## TaGe (tantalum germanide) (P2_13), (001) surface plane, 12.7 Å film
GGA-PBEsol results
vacuum work function: 4.23 eV